Calculated properties

a-InGaZnO<sub>4</sub> model prepared by cooling at 3 K/ps, Zn atom (bonded to 4 O; 3.88 Å from the defect) at interstitial H (charge +1; as a hydroxyl; nearest metals Ga at 2.3 Å, Zn at 2.4 Å, Zn at 2.5 Å, Ga at 2.6 Å and Zn at 3.2 Å) / DFT-r2SCAN (remark: not checked against measurements; a learned potential made the glass; without the cell's charged background, about 0.2 eV higher per unit of positive charge; with the core hole its sign may differ) / Zn 1s BE shift (initial state only) vs. mean Zn BE of the defect-free film: -0.28 eV / defect-induced initial-state shift in the Zn 1s binding energy of the same atom: -0.04 eV
amorphous In-Ga-Zn-O (In:Ga:Zn = 1:1:2), Zn atom (bonded to 4 O; to 5 O without the defect; 2.50 Å from the defect) at an O vacancy (charge +2; the missing O was bonded to 2 Ga and 1 Zn; nearest metals Zn at 1.9 Å, Ga at 2.2 Å, Zn at 2.5 Å, Zn at 2.6 Å and Ga at 2.9 Å) / DFT-r2SCAN (remark: not checked against measurements; a learned potential made the glass; includes a lasting rearrangement of the glass; without the cell's charged background, about 0.2 eV higher per unit of positive charge; with the core hole its sign may differ) / Zn 1s BE shift (initial state only) vs. mean Zn BE of the defect-free film: 0.18 eV / defect-induced initial-state shift in the Zn 1s binding energy of the same atom: 0.41 eV
amorphous In-Ga-Zn oxide (In:Ga:Zn = 5:1:6), Zn atom (bonded to 4 O; 3.90 Å from the defect) at an O vacancy (charge 0; the missing O was bonded to 1 In and 3 Zn; nearest metals In at 1.5 Å, Zn at 1.8 Å, Zn at 1.9 Å, Zn at 2.6 Å and Zn at 3.0 Å) / DFT-r2SCAN (remark: not checked against measurements; a learned potential made the glass; with the core hole its sign may differ) / Zn 1s BE shift (initial state only) vs. mean Zn BE of the defect-free film: -0.03 eV / defect-induced initial-state shift in the Zn 1s binding energy of the same atom: -0.10 eV
amorphous In-Ga-Zn oxide (In:Ga:Zn = 1:1:4), Zn atom (bonded to 4 O; 3.86 Å from the defect) at interstitial H (charge +1; as a hydroxyl; nearest metals Ga at 2.5 Å, Zn at 2.5 Å, Zn at 2.5 Å, Zn at 2.6 Å and Zn at 2.9 Å) / DFT-r2SCAN (remark: not checked against measurements; a learned potential made the glass; without the cell's charged background, about 0.2 eV higher per unit of positive charge; with the core hole its sign may differ) / Zn 1s BE shift (initial state only) vs. mean Zn BE of the defect-free film: 0.07 eV / defect-induced initial-state shift in the Zn 1s binding energy of the same atom: -0.01 eV
amorphous oxide of Ga and Zn in the atomic ratio 1:1, Zn atom (bonded to 4 O; 2.62 Å from the defect) at an O vacancy (charge +2; the missing O was bonded to 1 Ga and 3 Zn; nearest metals Ga at 2.5 Å, Zn at 2.6 Å, Zn at 2.7 Å, Zn at 2.8 Å and Ga at 3.6 Å) / DFT-r2SCAN (remark: not checked against measurements; a learned potential made the glass; includes a lasting rearrangement of the glass; without the cell's charged background, about 0.2 eV higher per unit of positive charge; with the core hole its sign may differ) / Zn 1s BE shift (initial state only) vs. mean Zn BE of the defect-free film: 0.44 eV / defect-induced initial-state shift in the Zn 1s binding energy of the same atom: 0.60 eV
amorphous In-Ga-Zn-O (In:Ga:Zn = 2:1:2), Zn atom (bonded to 4 O; 2.43 Å from the defect) at interstitial H (charge -1; as a hydroxyl; nearest metals Zn at 2.4 Å, Zn at 2.4 Å, Zn at 2.6 Å, In at 2.9 Å and In at 3.0 Å) / DFT-r2SCAN (remark: not checked against measurements; a learned potential made the glass; it may ionize in a larger cell; metals trap two of the electrons, and in HSE06 such forms are almost never as stable as charge +1; includes a lasting rearrangement of the glass; without the cell's charged background, about 0.2 eV higher per unit of positive charge; with the core hole its sign may differ) / Zn 1s BE shift (initial state only) vs. mean Zn BE of the defect-free film: 0.15 eV / defect-induced initial-state shift in the Zn 1s binding energy of the same atom: -0.33 eV
amorphous In-Ga-Zn-O (In:Ga:Zn = 2:1:1), Zn atom (bonded to 5 O; 2.65 Å from the defect) at an O vacancy (charge +2; the missing O was bonded to 2 In and 1 Ga; nearest metals In at 2.2 Å, Ga at 2.7 Å, Zn at 2.7 Å, In at 2.7 Å and Zn at 3.0 Å) / DFT-r2SCAN (remark: not checked against measurements; a learned potential made the glass; without the cell's charged background, about 0.2 eV higher per unit of positive charge; with the core hole its sign may differ) / Zn 1s BE shift (initial state only) vs. mean Zn BE of the defect-free film: 0.40 eV / defect-induced initial-state shift in the Zn 1s binding energy of the same atom: 0.23 eV
amorphous oxide of In and Zn in the atomic ratio 1:3, Zn atom (bonded to 4 O; 3.00 Å from the defect) at an O vacancy holding one H (charge +1; as H on metal; the missing O was bonded to 2 In and 2 Zn; nearest metals Zn at 1.8 Å, In at 2.2 Å, In at 2.4 Å, Zn at 2.6 Å and Zn at 3.0 Å) / DFT-r2SCAN (remark: not checked against measurements; a learned potential made the glass; without the cell's charged background, about 0.2 eV higher per unit of positive charge; with the core hole its sign may differ) / Zn 1s BE shift (initial state only) vs. mean Zn BE of the defect-free film: 0.23 eV / defect-induced initial-state shift in the Zn 1s binding energy of the same atom: -0.02 eV